PET-OMAD-S (machine-learned potential) run on In4SSe5 in C2/m finished: volume = 24.9 Å³ per atom
HSE06 run on trigonal IrLaO6Sb in P312 finished: net magnetic moment = 0.11 μB per atom
HSE06 run on orthorhombic NSc3Zn in Cmcm finished: density of states within about 0.2 eV of the Fermi level = 0.564 states/eV per atom
rSCAN run on rhombohedral S5Se3Ta4 in R3m finished: density of states within about 0.4 eV of the Fermi level = 0.450 states/eV per atom
r²SCAN run on tetragonal FePTa4 in P4/mcc, (001) biaxial strain, ε = -2.4% finished: strain normal to the (001) plane = 2.137 %
r²SCAN run on trigonal CLu2 in P-3m1 finished: density = 9.573 g/cm³, mean distance to the nearest neighbour = 2.404 Å, lattice constant a = 3.488 Å, lattice constant c = 5.959 Å, mean distance from the Lu site to its 3 nearest neighbours = 2.404 Å
r²SCAN run on rhombohedral copper metagermanate in R3c finished: density = 6.420 g/cm³, mean distance to the nearest neighbour = 1.898 Å, lattice constant a = 5.000 Å, lattice constant c = 13.20 Å, mean distance from the Cu site to its 3 nearest neighbours = 2.018 Å [experiment: CuGeO3 (Pmma): density 5.11 g/cm³]
LDA run on tetragonal Ir2MnTa in P4/mmm, ↑↑ spin arrangement (remark: doubtful) finished: net magnetic moment = 0.42 μB per atom